compound; system; method; remark; initial-state In 1s binding-energy shift (relative to its element's mean in the defect-free film) [eV]; initial-state In 1s binding-energy shift (relative to the same atom without the defect) [eV]
amorphous indium gallium zinc oxide with an atomic ratio of In:Ga:Zn = 4:1:1; "In atom (bonded to 5 O; to 6 O without the defect; 2.49 Å from the defect) at an O vacancy (charge +2; the missing O was bonded to 2 In, 1 Ga and 1 Zn; nearest metals Zn at 2.2 Å, Ga at 2.3 Å, In at 2.5 Å, In at 2.5 Å and Ga at 3.2 Å)"; r2SCAN meta-GGA; "not checked against measurements; a learned potential made the glass; includes a lasting rearrangement of the glass; without the cell's charged background, about 0.2 eV higher per unit of positive charge; with the core hole its sign may differ"; 0.29; 0.23